DFT results

crystal, space group, case, functional, result
tantalum vanadium carbide Ta2V2C3, C2/m, interstitial B (B(i)), DFT-r2SCAN, B–host binding energy for a single guest atom -0.61 eV; relaxation volume Ω_rel of an interstitial boron atom 4.8 Å³; change in the cell's net magnetic moment due to a single boron interstitial 0.00 μ_B
Hf-Ti compound HfTi2, P6/mmm, (0001)-oriented surface, DFT-r2SCAN, surface formation energy 2.17 J/m²